{"compound": "the reaction SiH4* → SiH3* + H* on Si-terminated IrSi(011) (axes b < a < c) precovered with 5.7 F per nm²", "system": "1.57 nm² cell", "method": "r2SCAN+rVV10//rev-vdW-DF2", "remark": "the same calculation in rev-vdW-DF2 missed its lab check on clean surfaces' barriers; the layer has a lower arrangement that the search missed; the saddle has no imaginary mode on a rigid slab; the surface itself rearranges; the layer rearranges into a lower form than its reference", "energy of the transition state relative to the gas-phase reactant [eV]": -1.54}